Computed values

compound & space group & case & theory & remark & result \\
\hline
reaction HF* → F* + H* on Si-terminated tetragonal MoSi2(112) precovered with 14.5 F per nm² & - & slab cell with a surface area of 1.24 nm² & r²SCAN+rVV10//rev-vdW-DF2 & not checked against measurements; the surface itself rearranges; an adsorbed state may be short-lived; the layer has a lower arrangement that the search missed; may include a further rebuilding of the surface & energy of reaction with all species adsorbed separately -1.37 eV \\
amorphous mixed oxide of indium, gallium and zinc in the atomic proportions 1:2:1 & - & In atom (bonded to 6 O at 2.09 to 2.24 Å), pristine, quenched model 1 & DFT-r2SCAN & such values missed their lab check, which had only other elements; a learned potential made the glass & nuclear quadrupole interaction constant C_Q(¹¹⁵In) 64 MHz; quadrupolar asymmetry 0.74 \\
alpha-quartz silica & P3$_{2}$21 & C$_{\mathrm{Si}}$–P$_{\mathrm{Si}}$ pair, charge 0, spin 1/2, about C1 symmetry, nucleus: P with 4 O at 1.45 to 1.58 Å, part of the defect, 4.01 Å from the atom with the most spin & DD-PBE0 on HSE06 geometries & this charge is never the stable one; the isotropic part lacks core polarization & isotropic hfcc a(³¹P) 1.03 MHz; dipolar ³¹P hyperfine coupling T (A∥ = A$_{iso}$ + 2T) 0.40 MHz \\
zircon (ZrSiO$_{4}$) & - & Ga$_{\mathrm{Zr}}$ center & DFT-r2SCAN & - & QTAIM charge of the Ga atom with the defect in the +1 charge state 2.09 e; QTAIM charge of the Ga atom with the defect in the -1 charge state 2.09 e; QTAIM charge of the Ga atom with the defect in the -2 charge state 1.54 e; QTAIM charge of the Ga atom with the defect in the -3 charge state 0.95 e \\
a-HfO$_{2}$ (6.7 OH/nm²) & - & Mo atom (bonded to 6 F, and to O of the surface) of intact adsorbed MoF6, at a coverage of 0.84/nm² & r²SCAN on r²SCAN+rVV10 geometries & one small patch, and a learned potential made the glass; partly dissociated, with a bond stretched by over 18%; a bond of the surface opens & Bader atomic charge q(Mo) in the electronic ground state 3.04 e \\
the product complex of the gas-phase reaction Zr(N(CH3)2)4 + SiH3OH → Zr(N(CH3)2)3(OSiH3) + HN(CH3)2 & - & singlet; second reactant: a molecular model of a lone silanol, in its smallest model; surface modeled: silica & PW6B95-D3(BJ)//ωB97X-D3(BJ) & not checked against measurements & H(298 K) − ΣH(free reactants, 298 K) -155.2 kJ mol⁻¹ \\
SiMe3Cl adsorbed on bare β-Si3N4(0001) & - & coverage 0.67 per nm², reacted: split into SiC3H8 (on N and Si), H (on N) and Cl (on Si), 1 Si-Cl and 1 C-H bonds opened & ωB97M-V//r²SCAN+rVV10 & not checked against measurements; the surface is metastable, as it has a lower form; other products may be lower & reactive adsorption energy E$_{ads}$ vs. gas-phase adsorbate (more negative = stronger binding) -4.91 eV \\
an isolated pair of neutral C and Ga atoms & - & lowest electronic state found, relative to the separate atoms & scalar-relativistic r²SCAN & not checked against measurements & energy relative to the separated atoms at R = 1.5 Å -0.328 eV; energy relative to the separated atoms at R = 1.6 Å -1.808 eV \\
surface reaction Mo(NH$_{2}$)Cl(ads) → Mo(NH)Cl(ads) + H(ads) on the Mo/N-terminated (001) plane of β-Mo$_{2}$N & - & - & rev-vdW-DF2 & this method puts whole depositions too far uphill; the program warned about an electronic state & energy of reaction with all species adsorbed separately -0.12 eV \\
V_O defect in amorphous In-Ga-Zn oxide, In/Ga/Zn = 2/1/1 & - & structure 1, 171 atoms per cell & DFT-HSE06 & a learned potential made the glass; not checked against measurements; the RPA puts such levels lower in energy; corrected for the glass's own relaxation & +2/0 transition level depth below the conduction band edge, from the global-minimum site of each charge state -0.20 eV \\
amorphous mixed oxide of indium, gallium and zinc in the atomic proportions 3:1:2 & - & O atom (bonded to 2 In and 2 Zn; 3.21 Å from the defect) at an O vacancy holding one H (charge +1; as H on metal; the missing O was bonded to 3 In; nearest metals In at 2.1 Å, In at 2.2 Å, In at 2.6 Å, Zn at 3.3 Å and Zn at 3.5 Å) & LAK on r²SCAN geometries & such values missed their lab check; a learned potential made the glass & ¹⁷O quadrupole coupling C_Q (eQV_zz/h) 3.82 MHz \\
the gas-phase reaction Si(CH3)3(OCH3) + cyclo[OSiH2OSiH2OSiH2] → Si(CH3)3(OSiH2OSiH2OSiH2OCH3) & - & second reactant: a molecular model of a siloxane ring of three Si; surface modeled: silica & ωB97X-D3(BJ) & - & separation in the product of the silicon and oxygen atoms whose bond was cleaved 3.71 Å; MBO(Si···O) for the cleaved bond in the product 0.00; Si-O distance (shorter new bond in the product) 1.63 Å; Si-O Mayer bond order (shorter new bond in the product) 1.19; Si-O distance (longer new bond in the product) 1.66 Å; Si-O Mayer bond order (longer new bond in the product) 1.02 \\